Crystal & Space group & System & Method & Calculated lowest direct bandgap [eV] \\
\hline
rhombohedral Mg2HgZn2Te5 & R3m & at 2 GPa & HSE06 & 1.574 \\